Relaxed structures from a DFT study of perovskite BaZrO3 with 1 Cd for Ba in 8 formula units; stress-free

They can include metastable forms, forms that only their symmetry keeps from distorting, and reference structures, such as a clean host or a free molecule. Many lattices were held, and may come from another functional. Learned potentials proposed many of the starting structures, and made any amorphous part.

A crystal, started in the perovskite structure (Ba7CdZr8O24), loosely relaxed in PBEsol with the lattice free:
{"group": "Amm2", "cell": {"a": 8.292, "b": 11.779, "c": 11.881}, "sites": [["Ba", "2a", 0, 0, 0.0048], ["Ba", "2a", 0, 0, 0.4924], ["Ba", "2b", 0.5, 0, 0.4938], ["Ba", "4d", 0, 0.2448, 0.2503], ["Ba", "4e", 0.5, 0.2463, 0.248], ["Cd", "2b", 0.5, 0, 0.934], ["O", "2a", 0, 0, 0.264], ["O", "2a", 0, 0, 0.7796], ["O", "2b", 0.5, 0, 0.2528], ["O", "2b", 0.5, 0, 0.7242], ["O", "4d", 0, 0.2382, 0.9804], ["O", "4e", 0.5, 0.2347, 0.522], ["O", "8f", 0.2229, 0.1265, 0.6281], ["O", "8f", 0.2327, 0.1287, 0.1308], ["O", "8f", 0.2566, 0.1262, 0.3776], ["O", "8f", 0.29, 0.1199, 0.8799], ["Zr", "4c", 0.2464, 0, 0.7443], ["Zr", "4c", 0.2521, 0, 0.248], ["Zr", "8f", 0.2528, 0.247, 0.0004]]}

A crystal, started in the perovskite structure (Ba7CdZr8O24), relaxed in PBEsol with the lattice free:
{"group": "Pm", "cell": {"a": 8.333, "b": 8.31, "c": 8.339, "beta": 90.35}, "sites": [["Ba", "1a", 0.0039, 0, 0.4996], ["Ba", "1a", 0.4911, 0, 0.9897], ["Ba", "1a", 0.4967, 0, 0.5027], ["Ba", "1a", 0.9999, 0, 0.9985], ["Ba", "1b", 0.007, 0.5, 0.5029], ["Ba", "1b", 0.4998, 0.5, 0.99], ["Ba", "1b", 0.5049, 0.5, 0.4996], ["Cd", "1b", 0.9637, 0.5, 0.0618], ["O", "1a", 0.256, 0, 0.7166], ["O", "1a", 0.2671, 0, 0.2617], ["O", "1a", 0.7283, 0, 0.2105], ["O", "1a", 0.7566, 0, 0.7813], ["O", "1b", 0.1983, 0.5, 0.2009], ["O", "1b", 0.2658, 0.5, 0.7551], ["O", "1b", 0.746, 0.5, 0.7097], ["O", "1b", 0.7726, 0.5, 0.2774], ["O", "2c", 0.0044, 0.2457, 0.7232], ["O", "2c", 0.2486, 0.2201, 0.992], ["O", "2c", 0.2644, 0.2742, 0.4895], ["O", "2c", 0.4996, 0.2764, 0.2315], ["O", "2c", 0.5064, 0.2452, 0.7574], ["O", "2c", 0.7411, 0.2221, 0.4956], ["O", "2c", 0.7811, 0.2964, 0.9978], ["O", "2c", 0.9986, 0.2243, 0.2568], ["Zr", "2c", 0.2469, 0.2501, 0.2419], ["Zr", "2c", 0.2501, 0.2521, 0.7469], ["Zr", "2c", 0.7486, 0.2477, 0.2504], ["Zr", "2c", 0.7568, 0.253, 0.7496]]}

A crystal, started in the perovskite structure (Ba7CdZr8O24), relaxed in r2SCAN+rVV10 with the lattice free:
{"group": "Pm", "cell": {"a": 8.357, "b": 8.34, "c": 8.366, "beta": 90.32}, "sites": [["Ba", "1a", 0.0006, 0, 0.9968], ["Ba", "1a", 0.004, 0, 0.4988], ["Ba", "1a", 0.4921, 0, 0.9903], ["Ba", "1a", 0.4974, 0, 0.5019], ["Ba", "1b", 0.0061, 0.5, 0.5023], ["Ba", "1b", 0.4989, 0.5, 0.9907], ["Ba", "1b", 0.5048, 0.5, 0.4995], ["Cd", "1b", 0.9658, 0.5, 0.0585], ["O", "1a", 0.2556, 0, 0.7205], ["O", "1a", 0.2651, 0, 0.2595], ["O", "1a", 0.7307, 0, 0.2135], ["O", "1a", 0.7549, 0, 0.778], ["O", "1b", 0.2014, 0.5, 0.2031], ["O", "1b", 0.2625, 0.5, 0.7545], ["O", "1b", 0.7467, 0.5, 0.7125], ["O", "1b", 0.7722, 0.5, 0.273], ["O", "2c", 0.0041, 0.2451, 0.726], ["O", "2c", 0.2488, 0.2235, 0.9923], ["O", "2c", 0.263, 0.2718, 0.4901], ["O", "2c", 0.4999, 0.2738, 0.2329], ["O", "2c", 0.5059, 0.2467, 0.7566], ["O", "2c", 0.7425, 0.2254, 0.4955], ["O", "2c", 0.7805, 0.2942, 0.9976], ["O", "2c", 0.9989, 0.2275, 0.2558], ["Zr", "2c", 0.2469, 0.2502, 0.2419], ["Zr", "2c", 0.2499, 0.2523, 0.747], ["Zr", "2c", 0.7492, 0.2481, 0.2498], ["Zr", "2c", 0.7566, 0.2532, 0.7495]]}

A crystal, started in the perovskite structure (Ba7CdZr8O24), relaxed in LDA with the lattice free:
{"group": "Pm", "cell": {"a": 8.271, "b": 8.244, "c": 8.274, "beta": 90.32}, "sites": [["Ba", "1a", 0.0106, 0, 0.5], ["Ba", "1a", 0.497, 0, 0.9929], ["Ba", "1a", 0.5007, 0, 0.4946], ["Ba", "1b", 0.0011, 0.5, 0.0001], ["Ba", "1b", 0.0103, 0.5, 0.5092], ["Ba", "1b", 0.4976, 0.5, 0.5034], ["Ba", "1b", 0.5006, 0.5, 0.9962], ["Cd", "1a", 0.938, 0, 0.0368], ["O", "1a", 0.2441, 0, 0.7332], ["O", "1a", 0.2913, 0, 0.2544], ["O", "1a", 0.7209, 0, 0.2271], ["O", "1a", 0.8015, 0, 0.8041], ["O", "1b", 0.2165, 0.5, 0.2434], ["O", "1b", 0.2852, 0.5, 0.7439], ["O", "1b", 0.7371, 0.5, 0.7328], ["O", "1b", 0.791, 0.5, 0.2723], ["O", "2c", 0.0018, 0.2015, 0.2174], ["O", "2c", 0.008, 0.2817, 0.7516], ["O", "2c", 0.2421, 0.2553, 0.4937], ["O", "2c", 0.2777, 0.2547, 0.9956], ["O", "2c", 0.5039, 0.2792, 0.2594], ["O", "2c", 0.5104, 0.2242, 0.735], ["O", "2c", 0.7425, 0.2765, 0.0016], ["O", "2c", 0.7691, 0.2227, 0.5006], ["Zr", "2c", 0.2501, 0.2472, 0.243], ["Zr", "2c", 0.2534, 0.248, 0.7497], ["Zr", "2c", 0.7496, 0.2522, 0.2514], ["Zr", "2c", 0.7583, 0.2496, 0.7533]]}
